Simulation summary

formula; case; method; remark; isotropic HFCC for ¹³C [MHz]; ¹³C anisotropic hyperfine parameter b (A∥ = a + 2b) [MHz]; Voronoi spin population of the atom [electrons]; atomic s spin population ρs (PAW sphere) [electrons]; p-orbital spin population in the atom's PAW sphere [electrons]
4H-SiC; oxygen–nitrogen defect pair (O_i–N_i), 4H polytype, charge 0, spin 1/2, about Cs symmetry, nucleus: C with 4 Si at 1.84 to 1.91 Å, 2.67 Å from the atom with the most spin, mean of 2 alike; hybrid DFT (HSE06); this charge is never the stable one; 13.0; 2.25; 0.019; 0.002; 0.011